r2SCAN on HSE06 geometries predicts that the complex formed by substitutional Al on the Zr site and interstitial H in ordered Hf₀.₅Zr₀.₅O₂ (Pc) (polar orthorhombic phase, Hf and Zr in alternate (001) planes, charge +1, spin 1/2, about C1 symmetry, nucleus: O with 1 Zr at 2.04 Å, 1 Hf at 2.11 Å and 1 O at 2.28 Å, with the most spin) (remark: a lower, rearranged state exists; in a test radical the isotropic part was over 25% off the all-electron value) has an isotropic ¹⁷O hyperfine constant A_iso of -74.3 MHz and an electron–nuclear dipolar coupling constant T for ¹⁷O (A∥ = A_iso + 2T) of -89.7 MHz. DD-PBE0 on HSE06 geometries gives the complex formed by substitutional F on the O site and substitutional Li on the Ga site in monoclinic Ga₂O₃ (charge +1, spin 1, on the Ga site with 4 O at a mean 1.84 Å and the O site with 3 Ga at a mean 1.91 Å, about Cs symmetry, nucleus: O with 2 Ga at 1.89 to 2.01 Å and 1 Li at 1.93 Å, with the most spin, mean of 2 alike) an isotropic ¹⁷O hyperfine constant A_iso of -31.1 MHz, an electron–nuclear dipolar coupling constant T for ¹⁷O (A∥ = A_iso + 2T) of -63.3 MHz, an oxygen-17 quadrupole coupling constant (QCC) of -12.5 MHz and a spin-up minus spin-down electron count in the atom's Voronoi cell of 0.829 electrons. HSE06 hybrid DFT gives Al on Y's site next to interstitial H in cubic Y2O3 (Ia-3) (charge +2, spin 1/2, on the Y site with 6 O at a mean 2.28 Å, about C1 symmetry, nucleus: O with 4 Y at 2.23 to 2.38 Å, 2.75 Å from the atom with the most spin) an isotropic ¹⁷O hyperfine constant A_iso of -14.4 MHz, an electron–nuclear dipolar coupling constant T for ¹⁷O (A∥ = A_iso + 2T) of -12.7 MHz, a spin-up minus spin-down electron count in the atom's Voronoi cell of 0.072 electrons, a s-orbital spin population in the atom's PAW sphere of 0.002 electrons and an atomic p spin population ρ_p (PAW sphere) of 0.067 electrons. PBEsol on HSE06 geometries gives the complex formed by substitutional Al on the Hf site and substitutional N on the O site in o-HfO₂ (Pca2₁) (charge +3, spin 1/2, on the O site with 3 Hf at a mean 2.10 Å, about C1 symmetry, nucleus: O with 1 N at 1.35 Å and 2 Hf at 2.21 to 2.29 Å, 1.35 Å from the atom with the most spin) (remark: the electron may be partly the host's own) an isotropic ¹⁷O hyperfine constant A_iso of -6.41 MHz, an electron–nuclear dipolar coupling constant T for ¹⁷O (A∥ = A_iso + 2T) of -22.1 MHz, an oxygen-17 quadrupole coupling constant (QCC) of -12.1 MHz and a spin-up minus spin-down electron count in the atom's Voronoi cell of 0.130 electrons. HSE06 hybrid DFT gives the complex formed by substitutional Mg on the Zr site and substitutional Si on the Zr site in monoclinic ZrO₂ (P2₁/c) (charge -1, spin 1/2, about C1 symmetry, nucleus: O with 1 Si at 1.60 Å, 1 Zr at 2.10 Å and 1 Mg at 2.18 Å, 2.7 Å from the atom with the most spin) (remark: this charge is never the stable one) an isotropic ¹⁷O hyperfine constant A_iso of -5.55 MHz, an electron–nuclear dipolar coupling constant T for ¹⁷O (A∥ = A_iso + 2T) of -5.03 MHz, an oxygen-17 quadrupole coupling constant (QCC) of -3.07 MHz, an asymmetry parameter of the electric-field-gradient (EFG) tensor of 0.64, a spin-up minus spin-down electron count in the atom's Voronoi cell of 0.026 electrons and a s-orbital spin population in the atom's PAW sphere of 0.001 electrons. r2SCAN on HSE06 geometries predicts that substitutional Cu on the Ge site in rutile GeO₂ (charge +1, spin 2, about C2v symmetry, nucleus: O with 2 Ge at 1.86 Å and 1 Cu at 1.94 Å, 1.94 Å from the atom with the most spin, mean of 2 alike) (remark: not a gapped ground state in this method; in a test radical the isotropic part was over 25% off the all-electron value) has an isotropic ¹⁷O hyperfine constant A_iso of -21.5 MHz and an electron–nuclear dipolar coupling constant T for ¹⁷O (A∥ = A_iso + 2T) of -4.87 MHz. PBEsol on HSE06 geometries gives the complex formed by substitutional Mg on the Al site and substitutional N on the O site in theta-Al₂O₃ (charge +1, spin 1/2, on the O site with 3 Al at a mean 1.83 Å and the Al site with 6 O at a mean 1.93 Å, about C1 symmetry, nucleus: O with 3 Al at 1.73 to 1.87 Å, 2.71 Å from the atom with the most spin) an isotropic ¹⁷O hyperfine constant A_iso of -5.84 MHz, an electron–nuclear dipolar coupling constant T for ¹⁷O (A∥ = A_iso + 2T) of -5.02 MHz, an oxygen-17 quadrupole coupling constant (QCC) of 3.49 MHz and a spin-up minus spin-down electron count in the atom's Voronoi cell of 0.029 electrons. HSE06 hybrid DFT gives substitutional W on the Ga site in InGaZnO₄ (P2/m) (Ga and Zn ordered in rows, charge +1, spin 1, about Cs symmetry, nucleus: O with 1 W at 2.03 Å and 3 In at 2.21 to 2.26 Å, 2.03 Å from the atom with the most spin) an isotropic ¹⁷O hyperfine constant A_iso of 0.46 MHz, an electron–nuclear dipolar coupling constant T for ¹⁷O (A∥ = A_iso + 2T) of 3.11 MHz, an oxygen-17 quadrupole coupling constant (QCC) of -0.94 MHz, an asymmetry parameter of the electric-field-gradient (EFG) tensor of 0.30, a spin-up minus spin-down electron count in the atom's Voronoi cell of 0.099 electrons and an atomic p spin population ρ_p (PAW sphere) of 0.030 electrons. r2SCAN on HSE06 geometries gives the complex formed by substitutional Sc on the Mg site and an O vacancy in B1 MgO (charge 0, spin 1/2, about C2v symmetry, nucleus: O with 6 Mg at 2.07 to 2.11 Å, 4.61 Å from the atom with the most spin, mean of 2 alike) (remark: in a test radical the isotropic part was over 25% off the all-electron value) an isotropic ¹⁷O hyperfine constant A_iso of 5.50 MHz and an electron–nuclear dipolar coupling constant T for ¹⁷O (A∥ = A_iso + 2T) of 0.34 MHz. r2SCAN on HSE06 geometries predicts that Ge on Si's site next to S on O's site in α-quartz SiO2 (P3221) (charge -1, spin 1/2, about C1 symmetry, nucleus: O with 2 Si at 1.61 Å, 3.42 Å from the atom with the most spin) (remark: a lower, rearranged state exists; in a test radical the isotropic part was over 25% off the all-electron value) has an isotropic ¹⁷O hyperfine constant A_iso of -9.57 MHz and an electron–nuclear dipolar coupling constant T for ¹⁷O (A∥ = A_iso + 2T) of -0.97 MHz. PBEsol on HSE06 geometries gives the complex formed by substitutional Al on the La site and substitutional Y on the La site in hexagonal La₂O₃ (charge +1, spin 1/2, about C1 symmetry, nucleus: O with 1 O at 2.47 Å, 1 Y at 2.47 Å and 4 La at 2.58 to 3.17 Å, with the most spin) (remark: a lower, rearranged state exists) an isotropic ¹⁷O hyperfine constant A_iso of -24.2 MHz, an electron–nuclear dipolar coupling constant T for ¹⁷O (A∥ = A_iso + 2T) of -86.3 MHz, an oxygen-17 quadrupole coupling constant (QCC) of -9.71 MHz and a spin-up minus spin-down electron count in the atom's Voronoi cell of 0.600 electrons. r2SCAN on HSE06 geometries gives the complex formed by substitutional P on the Si site and substitutional P on the Si site in hafnon (HfSiO₄) (charge -1, spin 1/2, about C1 symmetry, nucleus: O with 1 P at 1.72 Å and 2 Hf at 2.11 to 2.12 Å, 1.72 Å from the atom with the most spin, the higher in isotropic coupling's size of 2 such) (remark: this charge is never the stable one; in a test radical the isotropic part was over 25% off the all-electron value) an isotropic ¹⁷O hyperfine constant A_iso of -107 MHz and an electron–nuclear dipolar coupling constant T for ¹⁷O (A∥ = A_iso + 2T) of -16.9 MHz. DD-PBE0 on HSE06 geometries predicts that the complex formed by substitutional Al on the In site and substitutional Mg on the In site in bixbyite In₂O₃ (charge 0, spin 1/2, on the In site with 6 O at a mean 2.18 Å and the In site with 6 O at a mean 2.19 Å, about C1 symmetry, nucleus: O with 1 Al at 1.97 Å and 2 In at 2.26 to 2.35 Å, with the most spin) (remark: a lower, rearranged state exists) has an isotropic ¹⁷O hyperfine constant A_iso of -44.1 MHz, an electron–nuclear dipolar coupling constant T for ¹⁷O (A∥ = A_iso + 2T) of -116 MHz, an oxygen-17 quadrupole coupling constant (QCC) of -12.5 MHz and a spin-up minus spin-down electron count in the atom's Voronoi cell of 0.768 electrons.